Computed values

| Formula | Space group | System | Theory | E<sub>surf</sub> [J m-2] |
|---|---|---|---|---|
| In2NP | P3m1 | (11-20) surface, 3.9 Å film | PET-OMat-S (machine-learned potential) | 0.37 |